DFT results

BaGa₂GeO₆ [R3, rhombohedral] (R3 order with 33% unlike pairs) was studied in TM (remark: doubtful: it includes the strain energy of another functional's geometry), where its energy difference ΔE with respect to the R3̄ arrangement having 67% dissimilar-atom pairs equals 82.49 meV/atom.